SrAgCuSi2 (I-4m2), Pt atom occupying an Ag lattice site, 1 in 5 by r2SCAN+SOC (remark: doubtful: it includes the strain energy of another functional's geometry) → substitution energy E_sub -1.8 eV
A15 Nb3Ge (Pm-3n), Li substituting for Ge, 1 in 8 by DFT-PBEsol → substitution energy E_sub 3.0 eV
Sc4GeTe3 (Cmmm), Sb atom occupying a Ge lattice site, 1 in 4 by MACE-MPA-0 (machine-learned potential) → substitution energy E_sub 0.0 eV
PdCuAl2 (Fm-3m), Co atom occupying a Pd lattice site, 1 in 8 by r2SCAN+rVV10 → substitution energy E_sub 0.9 eV
PbSnS3 (Pnma), Al atom occupying a Sn lattice site, 1 in 8 by r2SCAN+rVV10 → substitution energy E_sub -0.7 eV
CaSi2O5 (P-1), Fe substituting for Si (site 5 of 5), 1 in 8 by DFT-HSE06 (remark: doubtful) → substitution energy E_sub 6.0 eV
scheelite-type zirconium orthosilicate, Ti atom occupying a Zr lattice site, 1 in 4 by BLYP (remark: doubtful: it includes the strain energy of another functional's geometry) → substitution energy E_sub 2.5 eV
LiGaPb2O6 (P-31m), Sb atom occupying a Pb lattice site, 1 in 6 by DFT-r2SCAN (remark: doubtful: it includes the strain energy of another functional's geometry) → substitution energy E_sub -3.1 eV
A15 Cr3Ir, Li atom occupying an Ir lattice site, 1 in 8 by DFT-r2SCAN → substitution energy E_sub 2.0 eV
ordered Cd0.25Hg0.75S0.25Te0.75 (Amm2), Sb atom occupying a S lattice site, 1 in 4 by DFT (LDA) (remark: doubtful: it includes the strain energy of another functional's geometry) → substitution energy E_sub 1.0 eV
Pt2Si (I4/mmm), Nb substituting for Si, 1 in 8 by DFT-PBEsol → substitution energy E_sub 2.1 eV
Cu2CdSnSe2Te2 (Fmm2), I atom occupying a Te lattice site, 1 in 8 by DFT-PBEsol → substitution energy E_sub 0.1 eV
InGa4NAs4 (R3m), Al atom occupying a Ga lattice site (site 1 of 4), 1 in 16 by r2SCAN+D3(BJ)-ATM (remark: doubtful: it includes the strain energy of another functional's geometry) → substitution energy E_sub -0.3 eV
SrGeOSe2 (P2_12_12_1), La atom occupying a Sr lattice site, 1 in 8 by DFT-PBEsol → substitution energy E_sub 0.5 eV
Sn5Ge3Si4 (Pm), Ga atom occupying a Si lattice site (next to 2 Ge and 2 Si), 1 in 8 by DFT (LDA) → substitution energy E_sub -0.2 eV
2H-niobium diselenide, Cr atom occupying a Nb lattice site, 1 in 8 by DFT-r2SCAN (remark: doubtful: it includes the strain energy of another functional's geometry) → substitution energy E_sub 0.8 eV
TaVGe (P-62m), Sn atom occupying a vanadium lattice site, 1 in 9 by SevenNet-l3i5 (machine-learned potential) → substitution energy E_sub 1.7 eV
A15 Nb3Sn (Pm-3n), Bi substituting for Sn, 1 in 8 by DFT-r2SCAN → substitution energy E_sub 0.7 eV
pyrite-type lead(IV) oxide (Pa-3), P atom occupying an O lattice site, 1 in 16 by DFT-r2SCAN → substitution energy E_sub 1.9 eV
Zr6RhBi2 (P-62m), Ag atom occupying a Bi lattice site, 1 in 6 by r2SCAN+rVV10 → substitution energy E_sub 1.8 eV
Cu2HgGeS3Se (Cm), Te atom occupying a Se lattice site, 1 in 4 by DFT-HSE06 → substitution energy E_sub 0.5 eV
WMo2S5Te (P3m1), Se substituting for Te, 1 in 7 by SevenNet-0 (machine-learned potential) (remark: doubtful: it includes the strain energy of another functional's geometry) → substitution energy E_sub -1.1 eV
zirconium monosulfide (P4/nmm), La atom occupying a Zr lattice site, 1 in 16 by vdW-DF3-opt2 (remark: doubtful: it includes the strain energy of another functional's geometry) → substitution energy E_sub -0.4 eV
InGaAl4Sb6 (Pm), Pb atom occupying an In lattice site, 1 in 4 by r2SCAN+rVV10 (remark: doubtful) → substitution energy E_sub 1.3 eV
ordered Cd0.5Zn0.5S0.75Se0.25 (Amm2), I atom occupying a S lattice site (site 2 of 2), 1 in 12 by MACE-MPA-0+D3(BJ) (machine-learned potential) → substitution energy E_sub 0.8 eV
thallium(I) molybdate (C2), vanadium atom occupying a Mo lattice site, 1 in 4 by r2SCAN+rVV10 → substitution energy E_sub 0.3 eV
Mg2GeO4 (Fd-3m), C substituting for O, 1 in 32 by WC (remark: doubtful: it includes the strain energy of another functional's geometry) → substitution energy E_sub 7.9 eV
Mn2B (I4/mcm), S substituting for B, 1 in 8 by DFT-r2SCAN → substitution energy E_sub 1.9 eV
LaIrSiN (P4/nmm), Pb atom occupying an Ir lattice site, 1 in 8 by DFT-r2SCAN → substitution energy E_sub 5.1 eV
L12 CoPt3, Pd atom occupying a Pt lattice site, 1 in 24 by DFT-PBEsol → substitution energy E_sub 0.1 eV
MgCu2SiS4 (Pmn2_1), Ag atom occupying a Mg lattice site, 1 in 4 by OFR2 (remark: doubtful: it includes the strain energy of another functional's geometry) → substitution energy E_sub 2.7 eV
ordered In0.25Al0.75P (R3m), Tl atom occupying an In lattice site, 1 in 4 by PET-OMat-S (machine-learned potential) → substitution energy E_sub 1.0 eV